Computed values

HSE run on trigonal BaLaPd2P2 in P-3m1, #164, (11-20) surface plane, slab thickness = 4.2 Å finished: calculated band gap = 0.00 eV
HSEsol run on cubic IrRhZnSn in F-43m, #216 finished: calculated band gap = 0.00 eV
HSE run on monoclinic SrLa2SnO6 in P2_1/c, #14, (001) surface plane, slab thickness = 9.0 Å finished: calculated band gap = 3.43 eV
HISS run on tetragonal KLiS in P4/nmm, #129, (100) surface plane, slab thickness = 12.8 Å finished: calculated band gap = 3.73 eV
HSE12s run on YHfP2, (11-20) slab, approximately 8 Å thick, indexed in the ordered unit cell, with Lu on the outermost Y sites finished: calculated band gap = 0.00 eV
GGA-PBEsol run on Ta2AuAl, (110) slab, t ≈ 8 Å, outermost Al atoms replaced with Ga finished: calculated band gap = 0.00 eV
GGA-PBEsol run on ScAlGe, (100) film, about 8 Å thick (on the ordered crystal's own axes), with Ga for the outermost Al finished: calculated band gap = 0.00 eV
rev-vdW-DF2 run on Sc4IrCu2Zn in R-3m, (10-10) surface, 5.3 Å film finished: calculated band gap = 0.00 eV